Computed values

Cd3ZnS3Se (space group Pm) by Stillinger-Weber (force field) → V/N 24.3 A^3/atom
AgNaClBr (space group #160), +3% (0001) biaxial strain, out-of-plane dimension fixed by DFT (PBE) (remark: without LO-TO splitting) → highest phonon wavenumber at q = 0 (without LO–TO splitting) 141 cm-1
CsCl-type MgPd (space group Pm-3m) by r2SCAN meta-GGA (remark: without LO-TO splitting) → highest phonon wavenumber at q = 0 (without LO–TO splitting) 243 cm-1
gallium aluminum nitride (GaAl2N3) (space group #156), shear strain of +1.5% between the [11-20] and [1-100] directions by DFT (PBEsol) → total (electronic + ionic) dielectric constant 9.0
InCl, sheet by HSE06@PBE → calculated VBM–CBM gap 3.51 eV
Ca2TiRuO6 (space group Pmm2) by DFT-LDA → formation energy per atom -2.93 eV atom⁻¹
HfZrN2 (space group Pmmn) by DFT (PBE) → density of states within about 0.4 eV of the Fermi energy 0.263 states/eV per atom, energy relative to the ordered P-6m2 structure -0.964 meV/atom
indium gallium phosphide (In3GaP4) (space group #8), -1% (100) biaxial strain by PET-MAD-S 1.6 (machine-learned potential) → V/N 23.9 A^3/atom